We ran r2SCAN meta-GGA on LiBaCdInSe4 (space group I-4) and found that its hydrogenic donor binding energy is 29.7 meV, its effective Bohr radius of a hydrogenic donor is 21.3 Å and its total (electronic + ionic) dielectric constant ε$_{0}$ for screening of a point charge is 11.4. When the (30$\bar{3}$1) facet of hexagonal La$_{3}$CSb (space group P6$_{3}$/mmc) is calculated with r2SCAN meta-GGA, the specific surface energy is 0.75 J m-2.